Simulation summary

When cubic RuSe₂ is calculated with PET-OMAD-S (machine-learned potential) (remark: without LO-TO splitting), the highest Γ-point phonon frequency is 271 cm^-1. We ran DFT (PBEsol) on alpha-GeTe (R3m) (+0.8% biaxial strain in the (11-20) plane) and found that its wavenumber of the lowest-lying optical phonon at the Brillouin zone centre (negative if imaginary) is 77.88 cm^-1.